Simulation summary

formula & space group & functional & result \\
\hline
Ca3LaAl8 & #156 & MACE-MPA-0 (machine-learned potential) & G_Hill 40.03 GPa; polycrystalline Young's modulus (Hill) 98.57 GPa; elastic stiffness coefficient c11 119.5 GPa; elastic stiffness coefficient c12 32.63 GPa; elastic stiffness coefficient c13 36.56 GPa; elastic stiffness coefficient c33 101.0 GPa \\
W3S8O & #65 & PET-MAD-S 1.6 (machine-learned potential) & G_Hill 54.76 GPa; polycrystalline Young's modulus (Hill) 137.3 GPa; maximum zone-centre vibrational frequency of the computational cell 532.4 cm-1; ν_VRH 0.254; longitudinal acoustic velocity (polycrystalline average) 6.127 km/s; S-wave velocity of the polycrystalline material 3.519 km/s \\
InAlTe3 & #9 & GGA-PBEsol & G_Hill 14.13 GPa; polycrystalline Young's modulus (Hill) 35.29 GPa; ν_VRH 0.248; longitudinal acoustic velocity (polycrystalline average) 2.833 km/s; S-wave velocity of the polycrystalline material 1.639 km/s \\
SrMgZn2 & #160 & SevenNet-l3i5 (machine-learned potential) & G_Hill 13.71 GPa; polycrystalline Young's modulus (Hill) 35.76 GPa; elastic stiffness coefficient c11 67.92 GPa; elastic stiffness coefficient c12 31.26 GPa; elastic stiffness coefficient c13 18.00 GPa; elastic stiffness coefficient c33 31.27 GPa \\
SnNb2GaSb2 & #115 & PET-OMat-S (machine-learned potential) & G_Hill 61.48 GPa; polycrystalline Young's modulus (Hill) 155.1 GPa; elastic stiffness coefficient c11 151.8 GPa; elastic stiffness coefficient c12 100.1 GPa; elastic stiffness coefficient c13 66.68 GPa; elastic stiffness coefficient c33 207.6 GPa \\
CdVPd2 & #123 & PET-OMAD-S (machine-learned potential) & G_Hill 60.92 GPa; polycrystalline Young's modulus (Hill) 162.5 GPa; elastic stiffness coefficient c11 251.8 GPa; elastic stiffness coefficient c12 100.9 GPa; elastic stiffness coefficient c13 134.5 GPa; elastic stiffness coefficient c33 222.4 GPa \\
AcLuTe3 & #63 & MACE-MPA-0 (machine-learned potential) & G_Hill 20.99 GPa; polycrystalline Young's modulus (Hill) 54.24 GPa; ν_VRH 0.292; longitudinal acoustic velocity (polycrystalline average) 3.079 km/s; S-wave velocity of the polycrystalline material 1.668 km/s; Debye characteristic temperature from elastic data 170.1 K \\
lutetium stannate (Lu2Sn2O7) & #12 & SevenNet-l3i5 (machine-learned potential) & G_Hill 36.19 GPa; polycrystalline Young's modulus (Hill) 98.08 GPa; ν_VRH 0.355; longitudinal acoustic velocity (polycrystalline average) 4.909 km/s; S-wave velocity of the polycrystalline material 2.326 km/s; Debye characteristic temperature from elastic data 310.6 K \\